Computed values

bare TiN(100) vs. amorphous Al2O3 (7.2 OH nm⁻²), initial uptake of bis(ethylbenzene)molybdenum after the inhibitor 3-hexyne (100 Pa; a layer with a one-molecule gap in each cell wherever it stays), precursor pressure of 10 Pa by transition-state theory on optB88-vdW//r²SCAN+rVV10 (no better than guessing on published processes) (remark: r2SCAN+rVV10 missed its lab check on sticking probabilities; first steps on ideal surfaces, not a film's selectivity; one patch of a glass that a learned potential made; the limits are for a further step that takes 1 s or no time; the slab has a lower form; this approach missed its lab check on selectivity; uptake on Al2O3 may be too low; uptake on TiN(100) is rough) -> lower bound on log10 of the TiN(100):Al2O3 uptake-rate ratio at 150 °C -8.6, lower bound on log10 of the TiN(100):Al2O3 uptake-rate ratio at 250 °C -1.4, lower bound on log10 of the TiN(100):Al2O3 uptake-rate ratio at 350 °C -1.1, upper limit of the base-10 logarithm of the uptake rate on TiN(100) relative to Al2O3 at 150 °C -1.5, upper limit of the base-10 logarithm of the uptake rate on TiN(100) relative to Al2O3 at 250 °C 1.3, upper limit of the base-10 logarithm of the uptake rate on TiN(100) relative to Al2O3 at 350 °C 3.5